Simulation summary

Co native oxide surface model: wurtzite CoO(0001), 5.7 OH/nm², all bridging, reaction O-H* + Ru(tmm)(CO)3 → O-Ru(CO)3(tmm·H)* (Ru(tmm)(CO)3 = tricarbonyl(trimethylenemethane)ruthenium), slab cell with a surface area of 1.40 nm² by HSE06-D3(BJ)//r2SCAN+rVV10 (remark: r2SCAN+rVV10 missed its lab check on barriers; the saddle may be that of another motion) -> transition-state energy relative to the adsorbed state 1.04 eV, saddle-point energy relative to the isolated reactants 0.37 eV
fluorinated α-Al2O3(0001) with 15.3×10¹⁴ F/cm², ligand transfer F* + SiCl2(CH3)2 → Cl* + SiFCl(CH3)2, which hands Cl to a top Al atom (originally bonded to 3 O and 3 F), A = 1.37 nm² per surface cell by ωB97M-V//r2SCAN+rVV10 (remark: r2SCAN+rVV10 missed its lab check on barriers; a surface atom is also pulled from its site) -> intrinsic barrier from the adsorbed state 2.81 eV, ΔE_TS (relative to the separated reactants) 2.46 eV, barrier for the reverse step, starting from the adsorbed products 1.11 eV
otherwise H-passivated Ge(110) surface, reaction Si3H8(g) → Si2H5* + SiH3* (dissociative adsorption) at two bonded surface atoms (bare Ge and bare Ge), lateral cell area of 1.36 nm² by HSE06-D3(BJ)//r2SCAN+rVV10 (remark: r2SCAN+rVV10 missed its lab check on barriers) -> forward reaction barrier from the adsorbed state 0.81 eV, energy of the transition state above the separated reactants 0.04 eV, reverse barrier 2.32 eV, energetic span δE, max(E_j − E_i) with state j after state i 0.81 eV
H/Si(100)-(2×1) at one H per dimer atom, reaction MoOF4 → MoOF4* (in which the surface's Si-H bond parts), slab cell with a surface area of 1.18 nm² by optB88-vdW//r2SCAN+rVV10 (remark: r2SCAN+rVV10 missed its lab check on barriers; a higher saddle may lie on the way; a spin crossing wasn't calculated; an electron probably moves on adsorption; its electronic state is in doubt; the path was followed in a higher electronic state) -> transition-state energy relative to the adsorbed state 1.28 eV
H-covered Si(001)-2×1, with one C atom in the nearest like top site that isn't bonded to the site, reaction H* + H* → H2(g) (recombinative desorption) at the two atoms of one dimer (Si-H and Si-H), 2.36 nm² cell by RPBE//r2SCAN+rVV10 (remark: r2SCAN+rVV10 missed its lab check on barriers) -> activation energy E_a 2.51 eV, ΔE‡_rev (adsorbed products) 0.65 eV
pristine β-Ga2O3(010), ligand transfer O* + SF4 → O-SF3* + F*, which hands F to a top Ga atom (originally bonded to 3 O), A = 1.37 nm² per surface cell by r2SCAN+rVV10 (remark: not checked against measurements; a lower path may exist; no saddle was found; the surface is metastable, as it has a lower form) -> activation barrier from the start of the path 0.00 eV
β-Si3N4(0001) with 6.0 surface NH2 and 6.0 surface NH species per square nanometre, reaction N-H* + Zr(NEtMe)4 → N-Zr(NEtMe)3* + HNEtMe (first ligand exchange), lateral cell area of 1.50 nm² by r2SCAN+rVV10 (remark: this method missed its lab check on barriers) -> forward reaction barrier from the adsorbed state 0.76 eV, energy of the transition state above the separated reactants -0.16 eV, ΔE‡_rev (adsorbed products) 0.37 eV
otherwise pristine Si(001)-2×1 surface except for one Ge atom located just underneath the site, reaction SiH2Cl* → SiHCl* + H* (decomposition of an adsorbed fragment; the group's H moves to a surface Si atom that is three or more bonds from its site, and its Si atom bonds to a surface Si atom that is two bonds from its site) at the two atoms of one dimer (Si-SiH2Cl and Si-Cl), lateral cell area of 2.36 nm² by rev-vdW-DF2//r2SCAN+rVV10 (remark: r2SCAN+rVV10 missed its lab check on barriers; a bare dimer is flat rather than buckled in some state; a lower path may exist; a spin crossing wasn't calculated; its electronic state is in doubt) -> activation energy E_a 1.05 eV, reverse barrier 1.45 eV
amorphous InGaZnO4 with 6.9 OH/nm², reaction O-GaMe2* + H2O → O-GaMe(OH)* + CH4 (co-reactant's ligand exchange; following O-H* + GaMe3 → O-GaMe2* + CH4; the grafted Ga is bonded to two O of the surface), lateral cell area of 1.16 nm² by r2SCAN+rVV10 (remark: this method missed its lab check on barriers; a lower path may exist; one patch of a glass that a learned potential made; other bonds change too; the barrier may be largely the molecule's release from another site) -> forward reaction barrier from the adsorbed state 1.43 eV, energy of the transition state above the separated reactants 0.39 eV, ΔE‡_rev (adsorbed products) 1.48 eV
amorphous Zn2SiO4, reaction Si-O + HF → Si-F + H-O of one molecule with one Si-O bond, at one 1.65 Å bond picked as typical, with the attacked Si bonded to 4 O, and the leaving O to 1 Si and 2 Zn at angles of 117° and 134° to the bond by r2SCAN+rVV10 (remark: barely checked against measurements; a learned potential made the glass; other bonds change too; probably about 0.2 eV too low, to judge by coupled cluster on molecules; the search is unsure in glasses with a metal; the highest of 3 saddles; includes the molecule's move from another atom, where it may react more easily) -> activation energy relative to the molecule's lowest-energy state next to the bond 1.00 eV
a-SiN:H with 20 at.% H (Si44N62H26 model), reaction Si-N + H2O → Si-OH + H-N of one molecule with one Si-N bond, via the lowest-energy TS located among the bonds studied by PBE0-D3(BJ) on r2SCAN+rVV10 geometries (remark: barely checked against measurements; the glass is a bond-switching model; probably about 0.2 eV too low, to judge by coupled cluster on molecules) -> activation energy relative to the molecule's lowest-energy state next to the bond 0.65 eV
bare (100) surface of MgO, etch step *OH + *OH → *O + H2O(g) (H2O forming from OH and a neighbouring OH; once the site has reacted with 2 HBr), 1.41 nm² slab model by HSE06-D3(BJ)//r2SCAN+rVV10 (remark: not checked against measurements; a higher saddle may lie on the way; the initial surface may have a lower form; the saddle covers only a later part of the step) -> reaction barrier 1.56 eV, max(E_later − E_earlier) over all pairs of states on the reaction pathway, desorption included 1.88 eV